First-principles data

Task: estimate the r2SCAN result for K₂SBr₃Cl₃ (space group Fmm2, no. 42).
Answer: lattice constant a 9.949 Å, lattice constant b 10.13 Å, lattice constant c 10.10 Å, density 2.979 g/cm³ and mean distance to the nearest neighbour 2.652 Å

Task: estimate the HSE06 result for HfV3O6 (space group R-3) (-1.6% biaxial strain in the (0001) plane).
Answer: lattice constant a 7.615 Å, lattice constant c 13.76 Å, density 6.161 g/cm³, mean distance to the nearest neighbour 1.892 Å, shortest distance from V to its first shell of neighbours 1.857 Å and longest distance from V to its first shell of neighbours 2.215 Å

Task: estimate the r2SCAN result for SnSiO₄ (space group P312, no. 149).
Answer: lattice constant a 5.299 Å, lattice constant c 19.17 Å, density 3.003 g/cm³, mean distance to the nearest neighbour 1.756 Å, shortest distance from Si to its first shell of neighbours 1.603 Å and longest distance from Si to its first shell of neighbours 1.616 Å

Q: What does r2SCAN give for Sr₄RhAg₃ (space group R-3m, no. 166)?
A: The lattice constant a is 5.406 Å, the lattice constant c is 26.35 Å, the density is 5.803 g/cm³ and the mean distance to the nearest neighbour is 3.200 Å.

Task: estimate the r2SCAN result for Cu2CdGeSeS3 (space group P1).
Answer: lattice constant a 5.463 Å, lattice constant b 5.486 Å, lattice constant c 6.705 Å, density 4.898 g/cm³ and mean distance to the nearest neighbour 2.322 Å

Task: estimate the r2SCAN result for RhAu5 (space group C2/m) (remark: doubtful: the k-mesh, or the interpolation on it, may be too coarse).
Answer: lattice constant a 12.32 Å, lattice constant b 2.863 Å, lattice constant c 5.922 Å and mean distance to the nearest neighbour 2.822 Å

Q: What does r2SCAN give for TaCrW₂C₃ (space group R3m, no. 160) (at 3 gigapascals)?
A: The lattice constant a is 3.033 Å, the lattice constant c is 28.61 Å, the density is 13.91 g/cm³, the mean distance to the nearest neighbour is 2.085 Å, the shortest distance from C to its first shell of neighbours is 1.924 Å and the longest distance from C to its first shell of neighbours is 2.269 Å.

Q: What does r2SCAN give for L12-ordered Au₃Cu (+2% equibiaxial strain in (111))?
A: The lattice constant a is 4.034 Å, the density is 16.58 g/cm³, the mean distance to the nearest neighbour is 2.809 Å, the shortest distance from Cu to its first shell of neighbours is 2.809 Å, the longest distance from Cu to its first shell of neighbours is 2.895 Å and the strain normal to the (111) plane is -2.552 %.
Measurements on unstrained Au3Cu (cubic, ordered, Pm-3m) find a = 3.98 Å.

Q: What does PBEsol give for BaSrTi₂O₆ (space group Pmm2, no. 25)?
A: The lattice constant a is 3.928 Å, the lattice constant b is 7.852 Å, the lattice constant c is 3.967 Å, the density is 5.656 g/cm³ and the mean distance to the nearest neighbour is 2.079 Å.

Task: estimate the r2SCAN result for In₃Al₂P₅ (space group C2/m, no. 12).
Answer: lattice constant a 12.54 Å, lattice constant b 3.744 Å, lattice constant c 9.279 Å, density 4.869 g/cm³, mean distance to the nearest neighbour 2.591 Å and β of the conventional cell 119.9 °

Q: What does r2SCAN give for ScBN₂ (space group C2/m, no. 12) (-1% [100] uniaxial strain)?
A: The lattice constant a is 11.04 Å, the lattice constant b is 2.704 Å, the lattice constant c is 5.511 Å, the density is 3.751 g/cm³, the mean distance to the nearest neighbour is 1.640 Å and the shortest distance from N to its first shell of neighbours is 1.408 Å.

Task: estimate the HSE06 result for SrCaSnPbTe₄ (space group P2/m, no. 10).
Answer: lattice constant a 7.961 Å, lattice constant b 4.593 Å, lattice constant c 8.002 Å, density 5.797 g/cm³, mean distance to the nearest neighbour 3.227 Å and β of the conventional cell 109.3 °

Q: What does HSE06 give for Cd₅Hg₂STe₆ (space group Cm, no. 8) (-1.2% equibiaxial strain in (001))?
A: The lattice constant a is 14.98 Å, the lattice constant b is 4.525 Å, the lattice constant c is 13.89 Å, the density is 6.245 g/cm³, the mean distance to the nearest neighbour is 2.751 Å and the shortest distance from Te to its first shell of neighbours is 2.813 Å.

Task: estimate the PBE+U result for Ba₃Sr₃Cr₅O₁₅ (space group P1, no. 1).
Answer: lattice constant a 7.258 Å, lattice constant b 7.260 Å and lattice constant c 7.260 Å

Task: estimate the r2SCAN result for Tl₂CuCl₂Br₂ (space group I4/mmm, no. 139) (+2% equibiaxial strain in (110)).
Answer: lattice constant a 4.885 Å, lattice constant c 16.59 Å, density 5.900 g/cm³, mean distance to the nearest neighbour 2.739 Å, shortest distance from Cu to its first shell of neighbours 2.443 Å and longest distance from Cu to its first shell of neighbours 2.582 Å

Task: estimate the HSE06 result for GaAl₂P₃ (space group Cc, no. 9) (-2% [100] uniaxial strain).
Answer: lattice constant a 6.563 Å, lattice constant b 11.68 Å, lattice constant c 6.683 Å, density 2.965 g/cm³, mean distance to the nearest neighbour 2.349 Å and shortest distance from Al to its first shell of neighbours 2.348 Å